Crystal  Symmetry  Case  Theory  Remark  Result
BaPt2Zn4  P4_2/mnm  -  MACE-MPA-0 (machine-learned potential)  -  lowest Γ-point phonon frequency excluding acoustic modes (imaginary reported as negative) 44.87 cm⁻¹
lead titanate  P2_1/m  neutral lead vacancy (V_Pb), calculated in a cell of 30 atoms  r²SCAN  doubtful  calculated largest gap near E_F 1.709 eV
(110)-oriented Co2ZnAl3 surface  P4/mmm  6.1 Å slab  r²SCAN  -  nearest-neighbor distance averaged over all atoms 2.477 Å; extent of the slab's atomic coordinates along the surface normal 4.722 Å; minimum nearest-neighbour distance 2.411 Å
beta-copper tetraborate  -  aluminum replacing boron (Al_B) (site 2 of 2), 1 of 16 replaced  r²SCAN  -  total spin magnetic moment of the cell 4 Bohr magnetons; largest on-site spin moment 0.735 Bohr magnetons
Ni3Ti-type TiPt3  -  rhenium replacing platinum (Re_Pt) (site 1 of 2), 1 of 24 replaced  HSE12  doubtful: the average over energy may be far from the value at the Fermi level itself, and can even change the other way  N(E) within ~0.4 eV of E_F 0.263 states/eV per atom
TaV2Si6  C222  -  PBEsol+DMFT  -  max. long-lived d moment (PM state) 0.214 Bohr magnetons; max. instantaneous d moment 1.839 Bohr magnetons; quasiparticle mass enhancement 1/Z 1.163
HfPtNiZn  I-4m2  (100) surface, 5.9 Å film  HSE  -  work function Φ 4.10 eV
RbCrVCl6  P312  -  HSE12s  -  calculated energy band gap 2.47 eV
TaWSe3Te  Imm2  neutral copper in an interstitial position (Cu_i), calculated in a cell of 24 atoms  DFT-LDA  -  N(E) within ~0.4 eV of E_F 0.301 states/eV per atom
(010)-oriented Ge3SiC surface  Cm  7.3 Å slab  MS-B86bl  -  ionisation energy 4.72 eV
aluminum monoselenide  P6_3mc  arsenic replacing selenium (As_Se) (site 4 of 4), 1 of 24 replaced  DD-RSH-CAM  -  calculated largest gap near E_F 0.927 eV; total spin magnetic moment of the cell 1 Bohr magnetons; largest on-site spin moment 0.241 Bohr magnetons
ordered Sn0.5Si3.5Ge3C  Imm2  neutral silicon on the germanium site (Si_Ge) (site 1 of 3), calculated in a cell of 32 atoms  BEEF-vdW  -  N(E) within ~0.4 eV of E_F 0.180 states/eV per atom
ZrGaAl2  P4/mmm  neutral aluminum vacancy (V_Al), pure-element reservoirs, 32-atom supercell  r²SCAN  doubtful  formation enthalpy 0.47 eV
ZrHf2Se5S  Cm  -  r2SCAN+D3(BJ)  -  bulk modulus B 35 GPa
ZrV4Ru5  P4/mmm  neutral Zr-on-Ru antisite (14-fold site), 40-atom cell  GGA-PBEsol  -  N(E) within ~0.4 eV of E_F 1.051 states/eV per atom
Sc7Ga3N2  Cmmm  neutral N vacancy, 24-atom cell, from the pure elements  r2SCAN+SOC  doubtful: it includes the strain energy of another functional's geometry  formation enthalpy 5.17 eV